Calculated properties

r2SCAN meta-GGA gives tetragonal Y₅AlSi₂ (yttrium aluminum silicide) (I4/mcm) a formation energy relative to the convex hull of 18 meV/atom, an atomisation energy per atom of 4.82 eV/atom, a Fermi-level density of states of 0.54 per eV per atom and a bare electronic specific heat coefficient γ of 10.24 mJ/(mol K²). HSE06 with spin–orbit coupling gives electrons in Sr2Al6O11 (Pnnm) a thermoelectric power (TEP) at 300 K with doping of 1e+18 per cubic centimetre of -387 uV/K, a thermoelectric power (TEP) at 300 K with doping of 1e+19 per cubic centimetre of -198 uV/K and a thermoelectric power (TEP) at 300 K with doping of 1e+20 per cubic centimetre of -60 uV/K. r2SCAN meta-GGA predicts that orthorhombic H2 O3 P1 Tl1 (Pna2₁) has an electron polaron mass of 2.3 m₀. r²SCAN+U predicts that orthorhombic B2 Eu1 H8 (Pbcn) has a Curie transition temperature of 6.2 K, a magnetic transition temperature from mean-field theory (MFT) of 8.1 K, a θ_CW of 8.1 K, a magnon energy bandwidth of 0.94 meV, a spin-wave stiffness of 2.7 meV Å² and a micromagnetic exchange constant of 0.07 pJ/m. r²SCAN with HSE06 band edges predicts that W at an interstitial site (Wᵢ) in cubic Sc₂O₃ (remark: further charges may be stable) has a zero-phonon line for hole capture in charge state +2 of 2.92 eV. r2SCAN meta-GGA gives rhombohedral Mg1 O24 Pt3 S6 (R3) (at 300 K) a lattice component of thermal conductivity (κ_l) of 1.3 W/m-K, an isotopically pure lattice thermal conductivity of 1.3 W/m-K, a phonon thermal conductivity κ_ph in grains of size 100 nm of 1.0 W/m-K, a lattice thermal diffusivity α_L of 0.62 mm²/s and an anharmonic linewidth/frequency (heat-capacity-weighted, %) of 2.5. r2SCAN meta-GGA predicts that monoclinic intermetallic CuAgAu (C2/m) has an EFG tensor eigenvalue V_zz for Au of 6.80 ×10²¹ V/m², an Au quadrupolar asymmetry parameter η_Q of 0.77, an absolute value of the nuclear quadrupole coupling constant of gold of 90.0 MHz and a maximum gold nuclear quadrupole resonance (NQR) frequency of 49.2 MHz. DD-RSH-CAM predicts that a Cu vacancy defect (VCu) in stannite Cu₂HgSiTe₄ (I-42m) has a (-/0) defect level above the top of the valence band of 0.02 eV and a (-/0) defect level below the bottom of the conduction band of 1.09 eV. r2SCAN meta-GGA gives rhombohedral O12 S3 Y2 (R-3c) a hole–LO-phonon Fröhlich coupling α_h of 11.4. r²SCAN+U shifted to the HSE06 gap predicts that orthorhombic RbCoF₃ (rubidium cobalt fluoride) (Cmcm) has a lowest photon energy with direct absorption coefficient α_dir ≥ 1 μm⁻¹ of 6.03 eV, a calculated absorption onset relative to the band gap of 1.06 eV, a lowest photon energy with direct absorption coefficient α_dir ≥ 10 μm⁻¹ of 7.04 eV, an optical absorption coefficient for vertical transitions at a wavelength of 589 nm of 0.00 per μm and an ideal solar cell efficiency η (thickness L = 0.5 μm, direct absorption) of 0.0 %. r2SCAN meta-GGA predicts that orthorhombic intermetallic Pt₂Al (Pnma) has a lowest plasmon energy ħω_pl of 21.07 eV. r²SCAN with HSE06 band edges gives Tb replacing Ba (TbBa) in rhombohedral B6 Ba2 Mg1 O12 (R-3) (in the growth that favours it most) (remark: further charges may be stable) a formation energy (E_F = E_g/2) of 1.24 eV. r²SCAN with HSE06 band edges predicts that Al on Ge's site in LiNbO3-type ZnGeO3 (R3c) (in the growth that favours it most) has a formation energy (E_F = E_g/2) of 0.67 eV. r2SCAN meta-GGA gives monoclinic intermetallic Ca₃CuAu (C2/m) an absolute value of the nuclear quadrupole coupling constant of gold of 185 MHz and a maximum gold nuclear quadrupole resonance (NQR) frequency of 93.2 MHz. r2SCAN meta-GGA gives monoclinic intermetallic Zr₄Mn₃Ir (P2/m) an EFG tensor eigenvalue V_zz for Ir of 3.48 ×10²¹ V/m², an Ir quadrupolar asymmetry parameter η_Q of 0.53, an absolute value of the nuclear quadrupole coupling constant of iridium of 68.7 MHz and a maximum iridium nuclear quadrupole resonance (NQR) frequency of 35.9 MHz. r²SCAN with spin–orbit coupling predicts that elpasolite Rb₂NaFeF₆ has an E_MCA of -0.030 meV per magnetic atom. r²SCAN with HSE06 band edges gives MnSi on AlN(000-1) (remark: this method failed its lab check) an electron Schottky barrier of 2.02 eV and a hole Schottky barrier of 3.59 eV. HSE06 hybrid DFT predicts that a N vacancy defect (VN) in non-crystalline Hf₂Si₂N₂O₅ (remark: this method missed its lab check in oxides; a learned potential made the glass) has a spread (1σ) across sites of the vertical defect level above E_v for charge +3 to +2 of 0.15 eV, a spread (1σ) across sites of the vertical defect level above E_v for charge +2 to +3 of 0.48 eV, a spread (1σ) across sites of the vertical defect level above E_v for charge +2 to +1 of 0.28 eV and a spread (1σ) across sites of the vertical defect level above E_v for charge +1 to +2 of 0.75 eV. r2SCAN meta-GGA predicts that gold-197 Mössbauer spectra of orthorhombic V₁₂AuGe₃ (vanadium gold germanide) (Pmmm) has a nuclear quadrupole splitting of Au of -0.40 mm/s, an EFG tensor eigenvalue V_zz for Au of -3.66 ×10²¹ V/m² and an Au quadrupolar asymmetry parameter η_Q of 0.43. r²SCAN with spin–orbit coupling gives orthorhombic HfS₃ (hafnium sulfide) (Cmcm) (remark: The undoped crystal's own electrons and holes change the coefficient by 10 μV/K or more up to 10¹⁸ per cm³ at 900 K, and the second set's often at heavier doping and lower temperature too. Those values hang on the gap, and on giving electrons and holes the same relaxation time. r2SCAN usually makes a gap too narrow. HSE06 gives these bands a gap of 1.79 eV) a S_a (undoped, 600 K) of -451 uV/K and a b-axis Seebeck coefficient α_b (undoped, T = 600 K) of 96 uV/K. r2SCAN meta-GGA predicts that tin-119 Mössbauer spectra of orthorhombic Y₆SnSi₂ (yttrium tin silicide) (Immm) has an average isomer shift relative to CaSnO₃ or SnO₂ of 1.75 mm/s. r2SCAN meta-GGA gives the a-Ba₀.₈Nb₀.₂O₁.₃/GaN interface (remark: a learned potential made the glass) a dielectric film density of 4.786 g/cm3 and a gate dielectric optical permittivity ε_opt of 3.315. r2SCAN meta-GGA gives trigonal Na₂PtF₆ (sodium platinum fluoride) (P321) a per-axis rms displacement of Na atoms from equilibrium at 298 K of 0.136 angstrom, a per-axis rms displacement of Pt atoms from equilibrium at 298 K of 0.116 angstrom and a per-axis rms displacement of F atoms from equilibrium at 298 K of 0.157 angstrom. r2SCAN meta-GGA gives BaAg2Au2 (I4/mmm) an EFG tensor eigenvalue V_zz for Au of -28.4 ×10²¹ V/m², an Au quadrupolar asymmetry parameter η_Q of 0.00, an absolute value of the nuclear quadrupole coupling constant of gold of 376 MHz and a maximum gold nuclear quadrupole resonance (NQR) frequency of 188 MHz. r2SCAN meta-GGA gives trigonal Fr₃KHg₂F₉ (francium potassium mercury fluoride) (P-3m1) a magnon energy bandwidth of 1120 meV. r2SCAN meta-GGA predicts that gold-197 Mössbauer spectra of orthorhombic intermetallic Mg₃Rh₂Au (Cmmm) has a nuclear quadrupole splitting of Au of 2.97 mm/s, an EFG tensor eigenvalue V_zz for Au of 28.0 ×10²¹ V/m² and an Au quadrupolar asymmetry parameter η_Q of 0.10. r²SCAN+rVV10 gives rhombohedral La₄S₃ (lanthanum sulfide) (R-3m) a N_5d(E_F) of La in states/(eV·La atom) of 0.59, a N_4f(E_F) of La in states/(eV·La atom) of 0.11 and a N_3p(E_F) of S in states/(eV·S atom) of 0.044. HSE06 hybrid DFT predicts that electron transport in orthorhombic Ru₂Ge₃ has a peak relaxation-time-normalized power factor at 300 K of 12 ×10¹⁰ W/(m K² s) and a peak relaxation-time-normalized power factor at 600 K of 28 ×10¹⁰ W/(m K² s). r²SCAN+rVV10 predicts that tetragonal Ca₅BiP₂ (calcium bismuth phosphide) (I4/mcm) has a minimum calcium–phosphorus bond distance d_min of 2.81 angstrom and a minimum calcium–bismuth bond distance d_min of 3.43 angstrom. r²SCAN with spin–orbit coupling gives orthorhombic WCrP₂ (tungsten chromium phosphide) (Imm2) a Cr orbital magnetic moment (spin quantization axis along b) of 0.034 Bohr magnetons and a Cr orbital moment for magnetization along the c axis of 0.030 Bohr magnetons. r2SCAN meta-GGA predicts that tetragonal intermetallic VCoPt₂ (P4/mmm) has an EFG tensor eigenvalue V_zz for Co of -0.06 ×10²¹ V/m². r²SCAN with spin–orbit coupling gives tetragonal intermetallic Mn₄Co₅Ga (P4/mmm) a magnetic anisotropy energy density of -0.92 MJ/m³ and an E_MCA of -0.074 meV per magnetic atom.